First-principles data

HSE gives the neutral point defect Fe(In) in Fe₆ZnInN₂ [#225] (supercell of 40 atoms) a DOS near EF (about ±0.4 eV) of 0.233 states/eV per atom, a DOS spin polarization near EF of -60.10 %, a net spin magnetization integrated over the cell of 60.88 Bohr magnetons and a largest local spin magnetic moment μ_spin of 3.162 Bohr magnetons.
GAM gives the neutral point defect V(O) (3-fold site) in MgRh₂BiO₆ [#146] (supercell of 40 atoms) (remark: doubtful: the average over energy may be far from the value at the Fermi level itself, and can even change the other way) a DOS near EF (about ±0.4 eV) of 0.330 states/eV per atom.